Calculated properties

1. La7PdCl12 (P-1): r2SCAN+rVV10 VB effective density of states at 300 K 9.1e+19 cm⁻³, spacing between the uppermost valence band and the next one of like spin 0.03 eV, energy separation between the spin-up and spin-down valence-band maxima 0.09 eV